First-principles data

vimsite (CaB2O2(OH)4) | r2SCAN | root-mean-square displacement of Ca along one axis at 298 K: 0.102 Å | root-mean-square displacement of H along one axis at 298 K: 0.157 Å | root-mean-square displacement of B along one axis at 298 K: 0.082 Å | root-mean-square displacement of O along one axis at 298 K: 0.098 Å